Simulation summary

crystal  system  method  remark  result
Pt(111) with 0.9×10¹⁴ cm⁻² Cl adsorbed on the terrace  etch step *PtCl + *Cl → PtCl2(g) (the Pt is an adatom, and takes Cl from the terrace), 1.07 nm² supercell  RPBE//r2SCAN+rVV10  not checked against measurements; its electronic state is in doubt  ΔE_rxn before desorption of the products 0.00 eV; ΔE_rxn with the product adsorbed in its lowest-energy form found -0.04 eV
the reaction CH3CH(CH3)OH* → CH3CH(CH3)O* + H* on Mo(110)  -  optB88-vdW//rev-vdW-DF2  not checked against measurements  reaction energy relative to isolated adsorbed species, without coadsorbate interactions -1.60 eV
Al(acac)I* dissociation to AlI* and acac* on Al/Co-terminated CoAl(110)  acac: acetylacetonate  rev-vdW-DF2  this method puts whole depositions too far uphill; a pose with a barely broken bond is lower  reaction energy relative to isolated adsorbed species, without coadsorbate interactions 0.62 eV
splitting of surface-bound CHNH into surface-bound CNH and one hydrogen adatom on the molybdenum/silicon-terminated (110) face of tetragonal MoSi₂  -  r2SCAN+rVV10//rev-vdW-DF2  not checked against measurements  reaction energy relative to isolated adsorbed species, without coadsorbate interactions 1.05 eV
elementary step CH₃C(C)O* + O* → CH₂C(C)O* + OH* on Ru(101̄5)  -  optB88-vdW//rev-vdW-DF2  not checked against measurements  reaction energy relative to isolated adsorbed species, without coadsorbate interactions 0.07 eV
Si(100)-(2×1):F with one F on each dimer atom  etch step (*Si)2(*SiF)Si• + Cl2(g) → (*Si)2(*SiF)SiCl + Cl(g) (the dangling bond taking Cl from Cl2), 1.18 nm² supercell  r2SCAN+rVV10  not checked against measurements; other bonds change too; without the halogen atom's spin-orbit coupling  reaction energy from the separated reactants to the separated products -1.58 eV
methylated amorphous SiO2 (a model of SiOCH), with 2.8 Si-CH3 and 1.4 OH per nm²  reaction O-H* + Ru(cymene)(chd) → O-Ru(cymene)(chd·H)* (Ru(cymene)(chd) = (1,3-cyclohexadiene)(p-cymene)ruthenium) at a full inhibitor layer of (dimethylamino)trimethylsilane (bound by SiMe3(NMe2) + H* → SiC3H9* + C2H7N; 0.7 per nm²), 1.45 nm² cell  r2SCAN+rVV10  not checked against measurements; one patch of a glass that a learned potential made; the slab may have a lower form  adsorbed-product state energy with respect to the isolated reactants -0.43 eV
amorphous HfO₂ with 6.7×10¹⁴ OH/cm²  reaction O-H* + Hf(NEtMe)4 → O-Hf(NEtMe)3* + HNEtMe (Hf(NEtMe)4 = tetrakis(ethylmethylamido)hafnium) at a full inhibitor layer of aniline (bound by aniline + OH* → C6H6N* + H2O; 4.2 per nm²), surface cell area 1.19 nm²  optB88-vdW//r2SCAN+rVV10  not checked against measurements; a surface atom is drawn up, over an unknown barrier; one patch of a glass that a learned potential made  adsorbed-product state energy with respect to the isolated reactants -0.38 eV; reaction energy from the separated reactants to the separated products 0.10 eV
H atom transfer from adsorbed HN(CH₃)₂ to the Si-terminated (112) surface of tetragonal WSi₂, leaving N(CH₃)₂*  -  RPBE//rev-vdW-DF2  not checked against measurements  reaction energy relative to isolated adsorbed species, without coadsorbate interactions -0.55 eV
surface reaction CH₃CH(CH₂)NCHCHNCH(CH₃)CH₃* → CH₃CH(CH₃)NCHCHNC(CH₂)CH₃* + H* on the Ni-terminated δ-Ni₂Si(100) surface (axes b < a < c)  -  optB88-vdW//rev-vdW-DF2  not checked against measurements  reaction energy relative to isolated adsorbed species, without coadsorbate interactions -0.23 eV
decomposition of adsorbed BC to B and C adatoms on the Si-terminated (111) face of CoSi₂  -  optB88-vdW//rev-vdW-DF2  not checked against measurements; the surface itself rearranges  reaction energy relative to isolated adsorbed species, without coadsorbate interactions 1.17 eV
amorphous TiO₂ with 4.1×10¹⁴ OH/cm²  reaction O-H* + Ru(EtCp)2 → O-Ru(EtCp)* + EtCpH (Ru(EtCp)2 = bis(ethylcyclopentadienyl)ruthenium) at a full inhibitor layer of 3-hexyne (bound by hexyne + H* → C6H11*; 2.7 per nm²), less one molecule per cell,, surface cell area 1.46 nm²  HSE06-D3(BJ)//r2SCAN+rVV10  not checked against measurements; one patch of a glass that a learned potential made; the separated products may be too high  reaction energy from the separated reactants to the separated products 1.42 eV
a-Si₂N₂O surface with 1.7 NH₂ nm⁻², 3.4 OH nm⁻² and 3.4 NH nm⁻²  reaction N-H* + SiH4 → N-SiH3* + H2, surface cell area 1.18 nm²  HSE06-D3(BJ)//r2SCAN+rVV10  not checked against measurements; its edge-sharing tetrahedra may be unusually reactive; one patch of a glass that a learned potential made; the slab has a lower form  adsorbed-product state energy with respect to the isolated reactants -0.53 eV; reaction energy from the separated reactants to the separated products -0.45 eV; gaseous product desorption energy 0.08 eV
RuO₂* → RuO* + O* on the Al-terminated RuAl(100) surface  -  RPBE//rev-vdW-DF2  this method puts whole depositions too far uphill  reaction energy relative to isolated adsorbed species, without coadsorbate interactions 0.15 eV
bare amorphous Al₂O₃ surface  reaction Hf(MeCp)2Me(OMe) → Hf(MeCp)2(OMe)* + Me* (Hf(MeCp)2Me(OMe) = methoxo(methyl)bis(methylcyclopentadienyl)hafnium), surface cell area 1.11 nm²  optB88-vdW//r2SCAN+rVV10  not checked against measurements; one patch of a glass that a learned potential made  adsorbed-product state energy with respect to the isolated reactants -2.94 eV
the reaction CH3CH(CH3)CH3* → CH3C(CH3)CH3* + H* on N/Ti-terminated TiN(100)  -  rev-vdW-DF2  not checked against measurements  reaction energy relative to isolated adsorbed species, without coadsorbate interactions 1.08 eV
elementary step Co(C₂H₅)Cl* + H* → CoCl* + C₂H₆* on Co(0001)  -  rev-vdW-DF2  this method puts whole depositions too far uphill  reaction energy relative to isolated adsorbed species, without coadsorbate interactions 0.20 eV
reaction Al(N(CH3)2)2* → Al(N(CH3)2)* + N(CH3)2* on Al-terminated θ-CuAl2(001)  -  rev-vdW-DF2  this method puts whole depositions too far uphill  reaction energy relative to isolated adsorbed species, without coadsorbate interactions 0.31 eV
elementary step Ta(NH₃)Cl₄* → Ta(HCl)(NH₂)Cl₃* on the N termination of ε-TaN(101̄1)  -  r2SCAN+rVV10//rev-vdW-DF2  this method puts whole depositions too far uphill  reaction energy relative to isolated adsorbed species, without coadsorbate interactions 1.01 eV
Cu(111) surface, no adsorbates or surface termination groups  reaction MoCl4* → MoCl3* + Cl* (further dissociation; following MoCl5 → MoCl4* + Cl*; the grafted Mo is bonded to three Cu of the surface), 0.88 nm² supercell  RPBE//r2SCAN+rVV10  not checked against measurements  energy of the products relative to the reactants 0.36 eV
the reaction SiHF* → SiH* + F* on Ir(111)  -  rev-vdW-DF2  not checked against measurements  reaction energy relative to isolated adsorbed species, without coadsorbate interactions 1.10 eV
conversion of Sc(CH₃CH(CH₂)CH₃)Cl₂ + H to ScCl₂ + CH₃CH(CH₃)CH₃ (all species adsorbed) on the Al/Sc termination of Al₃Sc(111)  -  r2SCAN+rVV10//rev-vdW-DF2  this method puts whole depositions too far uphill  reaction energy relative to isolated adsorbed species, without coadsorbate interactions 0.04 eV
elementary step CH₂C(C)NCHC* + O* → CHC(C)NCHC* + OH* on Ni(111)  -  r2SCAN+rVV10//rev-vdW-DF2  not checked against measurements  reaction energy relative to isolated adsorbed species, without coadsorbate interactions 0.22 eV
elementary step WBr₅* + H* → WBr₄* + HBr* on W(110)  -  RPBE//rev-vdW-DF2  this method puts whole depositions too far uphill  reaction energy relative to isolated adsorbed species, without coadsorbate interactions 1.33 eV
a-Si₃N₄ with 4.3 NH₂/nm² and 4.3 NH/nm²  reaction Mo(CO)6 → MoC6O6(NH2)* (in which the surface's Si-N bond parts, with what it took from the surface in brackets) at a full inhibitor layer of butanoic acid (bound by nPrCOOH + NH2* → C4H7O2* + NH3; 4.3 per nm²), surface cell area 1.16 nm²  ωB97M-V//r2SCAN+rVV10  not checked against measurements; its edge-sharing tetrahedra may be unusually reactive; one patch of a glass that a learned potential made; the slab has a lower form  adsorbed-product state energy with respect to the isolated reactants 0.74 eV
otherwise H-covered 4H-SiC(000-1) with bilayer steps  reaction H(g) + CH3* → CH4(g) (abstraction by a radical) at a surface Si atom at a step's edge, a neighbouring Si bears H, 2.62 nm² cell  HSE06-D3(BJ)//r2SCAN+rVV10  not checked against measurements  reaction energy from separated reactants to separated products -0.98 eV
the reaction AlCpI* → Al(Cp)* + I* on Al/Ir-terminated IrAl(110)  -  r2SCAN+rVV10//rev-vdW-DF2  this method puts whole depositions too far uphill  reaction energy relative to isolated adsorbed species, without coadsorbate interactions 0.02 eV
amorphous SiOCN with 11% H (modelled as Si40O40N18C10H14)  reaction Si-O + H2 → Si-H + H-O of one molecule with one Si-O bond, at one 1.67 Å bond picked for a low transition state, with the attacked Si bonded to 3 O and 1 C, and the leaving O to 2 Si at an angle of 158° to the bond  PBE0-D3(BJ) on r2SCAN+rVV10 geometries  the same calculation in r2SCAN+rVV10 missed its lab check on reaction energies; the glass is a bond-switching model  energy change on reaction, starting from the free gas and the gas-free glass (negative when favoured) 0.73 eV
the reaction SiFI2* → SiFI* + I* on Si-terminated C54-TiSi2(111)  -  RPBE//rev-vdW-DF2  not checked against measurements  reaction energy relative to isolated adsorbed species, without coadsorbate interactions -0.10 eV
Cu2O(100) with 5.6 bridging OH per nm² (a model of copper's native oxide)  reaction O-H* + HfCp(OMe)3 → O-Hf(OMe)3* + CpH (HfCp(OMe)3 = (cyclopentadienyl)trimethoxohafnium), 1.43 nm² cell  HSE06-D3(BJ)//r2SCAN+rVV10  not checked against measurements  adsorbed-product state energy with respect to the isolated reactants -1.32 eV; reaction energy from the separated reactants to the separated products -0.84 eV; gaseous product desorption energy 0.49 eV
AlN(0001) with every outermost Al atom capped, 75% by NH₂ and 25% by NH₃  reaction N-H* + RuCp2 → N-Ru(C5H5)* + CpH (RuCp2 = bis(cyclopentadienyl)ruthenium), surface cell area 1.00 nm²  rev-vdW-DF2//r2SCAN+rVV10  not checked against measurements; the gaseous product is hardly bound there; the polar slab has an unscreened field  adsorbed-product state energy with respect to the isolated reactants 3.02 eV
SiBrCl₃* → SiBrCl₂* + Cl* on the Si-terminated TaSi₂(101̄2) surface  -  optB88-vdW//rev-vdW-DF2  not checked against measurements  reaction energy relative to isolated adsorbed species, without coadsorbate interactions -1.05 eV